Computed values

monoclinic lithium palladium oxide Li₂PdO₂ (space group C2/c) by DFT (PBE) → density 4.657 g/cm³, mean distance to the nearest neighbour 1.980 Å, lattice constant a 5.031 Å, lattice constant b 9.172 Å, lattice constant c 4.862 Å, β of the conventional cell 104.5 °; vs measured: Li2PdO2 (Li2CuO2 type, Immm): density 4.85 g/cm³ (single crystal, X-ray density, single-crystal X-ray diffraction)